Calculated properties

Al2Bi2O7Sr in #155, Pb_Bi, 1-in-8 replacement | DFT-r2SCAN | total magnetic moment per cell 1 μB | maximum site-projected spin moment 0.177 μB
B2BaIrRh in #119 | DFT-HSE06 | electronic density of states near the Fermi level (within about 0.4 eV) 0.174 states/eV per atom
Hg4SiSe6 in Cc | DFT-HSE06 | calculated widest DOS gap near the Fermi level EF 0.773 eV | calculated gap between the highest occupied and lowest unoccupied levels 0.773 eV
ordered NaTa0.5Nb0.5O3 in #146 | DFT-PBEsol | mean electronic dielectric constant ε∞ 5.320 | directionally averaged long-wavelength refractive index 2.306 | ne − no -0.028
MnNi4P3Y2 in #115, Fe_Mn, 1-in-4 replacement | DFT-r2SCAN | a-axis length 3.864 Å | c lattice constant 9.568 Å | average distance from the dopant site to its 4 nearest neighbors 2.294 Å | ΔV_atom/V_atom -0.505 %
TiS3 in P21/m, Sc substituting for Ti, 1 in 8 | BEEF-vdW | ΔE_sub -0.18 eV
Co4TaTi5 in #123, (110) face, slab thickness = 8.3 Å | DFT-PBEsol | calculated band-gap energy 0.00 eV
perovskite zinc metagermanate in #62, (001) face, slab thickness = 10.0 Å | rigid-ion Morse (force field) | surface energy 1.91 J/m^2
In3SrZn in #42 | DFT-r2SCAN | K0 48 GPa
GeV5 in #65, (010) face, slab thickness = 12.2 Å | DFT-PBEsol | work function 4.98 eV
LaSb6Y5 in #12 | DFT-HSE06 | calculated band-gap energy 0.00 eV
ordered HfSnS2.5Se1.5 in #156, Hf_i⁰, simulation box of 48 atoms | rVV10 (remark: doubtful) | total magnetic moment per cell 0.409 μB | maximum site-projected spin moment 0.032 μB
tungsten tetraboride in #194, (10-10) face, slab thickness = 10.2 Å | DFT-HSE06 | work function 5.46 eV
Ca2La2Ru in #123, V_Ca⁰ (12-fold site), 30-atom host supercell, chemical potentials taken from the elemental phases | DFT-HSE06 (remark: doubtful: it includes the strain energy of another functional's geometry) | E_f 0.84 eV
α-strontium metasilicate in #15, S_O (site 4 of 5), 1-in-18 replacement | BEEF-vdW (remark: doubtful: it includes the strain energy of another functional's geometry) | ΔE_sub 3.11 eV
C2PSbTi4 in #187 | DFT-HSE06 | electronic density of states near the Fermi level (within about 0.2 eV) 0.405 states/eV per atom
LaIrZn in P-62m | WC | electronic density of states near the Fermi level (within about 0.4 eV) 0.497 states/eV per atom
CuAlSTe in Cc | DFT (LDA) | calculated widest DOS gap near the Fermi level EF 1.190 eV | calculated gap between the highest occupied and lowest unoccupied levels 1.190 eV
AlN6Sc4Y in #10, Al_Sc⁰ (site 2 of 2), simulation box of 24 atoms | DD-r²SCANH | calculated widest DOS gap near the Fermi level EF 1.652 eV | calculated gap between the highest occupied and lowest unoccupied levels 1.652 eV
AlMn3V2 in #123, Ni_Mn (next to 6 Mn and 8 V), 1-in-12 replacement | DFT-PBEsol | ΔE_sub 0.43 eV
rutile ruthenium dioxide, V_O⁰, supercell size: 24 atoms, chemical potential limit: O-rich | rev-vdW-DF2 (remark: doubtful: it includes the strain energy of another functional's geometry) | E_f 3.93 eV
GePt3Si3Ti in #6, Ge_Si⁰ (next to 5 Pt, 2 Si and 1 Ti), 32-atom host supercell, chemical potentials taken from the elemental phases | DFT-PBEsol | E_f 0.46 eV
Hf2S10VZr2 in #156, Br_S (site 2 of 10), 1-in-30 replacement | rVV10 (remark: doubtful: the moment doesn't fit the electron count, so bands are partly filled on this k-mesh) | total magnetic moment per cell 2.769 μB | maximum site-projected spin moment 1.188 μB
Mg2ZrSc5Ru4 in I4/mmm | DFT-r2SCAN | V/N 19.0 Å³ per atom
Cl6Li2Os in #148 | rVV10 | elastic stiffness constant C13 9.49 GPa | elastic stiffness constant C33 30.44 GPa | elastic stiffness constant C44 6.77 GPa | maximum site-projected spin moment 1.270 μB | Poisson's ratio (Hill) 0.274
BiC4Y8 in #12, Y_i⁰, simulation box of 26 atoms | DFT-r2SCAN | maximum change in position of a host atom 1.312 Å
C2TaZr in #129 | DFT-HSE06 | calculated band-gap energy 0.00 eV
AgPdZn2 in #225, Cu_Pd, 1-in-8 replacement | DFT-HSE06 | electronic density of states near the Fermi level (within about 0.4 eV) 0.249 states/eV per atom
Ag12AuSn3 in #38, V_Ag⁰ (site 4 of 7), 32-atom host supercell, chemical potentials taken from the elemental phases | DFT-PBEsol | E_f 0.59 eV
N5Sc6 in #12, V_N⁰ (site 1 of 3), simulation box of 33 atoms | DFT-r2SCAN | electronic density of states near the Fermi level (within about 0.4 eV) 0.263 states/eV per atom
CoNi4Cu in P4/mmm, (101) surface, 9.6 Å film | DFT-HSE06 (remark: doubtful: it includes the strain energy of another functional's geometry) | surface energy 1.25 J/m^2
GaNbPd in #107, (110) face, slab thickness = 12.3 Å | HISS (remark: doubtful: it includes the strain energy of another functional's geometry) | surface energy 2.00 J/m^2